1. Ge5 Sn1 (P3m1): DFT-PBEsol heat of formation 0.0 eV/atom
2. ordered Hf0.5Zr2.5N2 (Pm): DFT-PBE heat of formation -1.5 eV/atom
3. Ga1 In1 S3 (R3c): DFT-PBE heat of formation -0.5 eV/atom
4. ordered Mg0.5Zn0.5Se (P63mc): rVV10 (remark: doubtful: it includes the strain energy of another functional's geometry) heat of formation -0.9 eV/atom
5. Ag1 Cu1 Sn1 (I4/mmm): DFT (LDA) (remark: doubtful: it includes the strain energy of another functional's geometry) heat of formation 0.1 eV/atom
6. ordered Mg0.2Zn0.8O (R3m): DFT-PBE heat of formation -1.7 eV/atom
7. ordered AlP0.25Sb0.75 (Cm): DFT-PBE heat of formation -0.2 eV/atom
8. Cd2 Mg1 O6 Zn3 (P31m): DFT-r2SCAN heat of formation -1.7 eV/atom
9. InVO3 (R32): DFT-PBE heat of formation -1.8 eV/atom
10. C5 Hf2 W1 Zr2 (R-3m): PET-OMAD-S (machine-learned potential) heat of formation -0.8 eV/atom
11. Mo1 N1 Ti1 (I-4m2): PET-MAD-S 1.6 (machine-learned potential) heat of formation -1.0 eV/atom
12. Fe1 O6 Pb2 Ru1 (Fm-3m): DFT-PBE (remark: not the ground state) heat of formation -1.1 eV/atom